Task: estimate the r2SCAN meta-GGA result for LiMnBr4 (space group P2/m).
Answer: ⟨μ_spin(Mn)⟩ including induced moments 3.99 Bohr magnetons

Task: estimate the r2SCAN meta-GGA result for Rb4RhO4 (space group I4/m).
Answer: ⟨μ_spin(Rh)⟩ including induced moments 3 Bohr magnetons

Q: What does r2SCAN meta-GGA give for CuNiMnO₄ (space group #74)?
A: The ⟨μ_spin(Cu)⟩ including induced moments is 0.71 Bohr magnetons, the ⟨μ_spin(Ni)⟩ including induced moments is 1.77 Bohr magnetons and the ⟨μ_spin(Mn)⟩ including induced moments is 2.91 Bohr magnetons.

Task: estimate the r2SCAN+U+rVV10 result for CsTlVCl6 (space group C2).
Answer: ⟨μ_spin(V)⟩ including induced moments 1 Bohr magnetons

Q: What does r2SCAN+rVV10 give for HgFeCl₁₄ (space group #5)?
A: The ⟨μ_spin(Fe)⟩ including induced moments is 4 Bohr magnetons.

Q: What does r2SCAN meta-GGA give for NbRu₄Sn₃ (space group #139)?
A: The ⟨μ_spin(Ru)⟩ including induced moments is 0.23 Bohr magnetons.

Q: What does r2SCAN+U+rVV10 give for K₃Na₃VBr₈ (space group #166)?
A: The ⟨μ_spin(V)⟩ including induced moments is 3 Bohr magnetons.

Q: What does r2SCAN+U give for NbVF₆ (space group #2)?
A: The ⟨μ_spin(Nb)⟩ including induced moments is 1 Bohr magnetons and the ⟨μ_spin(V)⟩ including induced moments is 3 Bohr magnetons.

Task: estimate the r2SCAN meta-GGA result for Mg₁₄NiFeO₁₆ (space group #123).
Answer: ⟨μ_spin(Ni)⟩ including induced moments 1.93 Bohr magnetons and ⟨μ_spin(Fe)⟩ including induced moments 3.93 Bohr magnetons

Q: What does r2SCAN+U give for FeSnWO6 (space group C2/c)?
A: The ⟨μ_spin(Fe)⟩ including induced moments is 4 Bohr magnetons.

Task: estimate the r2SCAN meta-GGA result for VCrMn₂ (space group #123) (remark: may be wrong, to judge by measurements).
Answer: ⟨μ_spin(V)⟩ including induced moments 2.55 Bohr magnetons, ⟨μ_spin(Cr)⟩ including induced moments 3.15 Bohr magnetons and ⟨μ_spin(Mn)⟩ including induced moments 3.35 Bohr magnetons

Task: estimate the r2SCAN+rVV10 result for Rb₂NaCuCl₆ (space group #225).
Answer: ⟨μ_spin(Cu)⟩ including induced moments 2 Bohr magnetons

Q: What does r2SCAN+U give for CrB₂O₄ (space group #15)?
A: The ⟨μ_spin(Cr)⟩ including induced moments is 4 Bohr magnetons.

Task: estimate the r2SCAN meta-GGA result for V6PtSn (space group Pm-3) (remark: With all its spins parallel, the crystal lies 13 meV per spin above this order in r2SCAN, which is far less than in the model. So its spins don't follow the model, and none of these values can be relied on).
Answer: ⟨μ_spin(V)⟩ including induced moments 1.16 Bohr magnetons

Task: estimate the r2SCAN meta-GGA result for ScMnP (space group #189).
Answer: ⟨μ_spin(Mn)⟩ including induced moments 2.89 Bohr magnetons

Task: estimate the r2SCAN+U result for MgNi₂O₄ (space group #88).
Answer: ⟨μ_spin(Ni)⟩ including induced moments 1 Bohr magnetons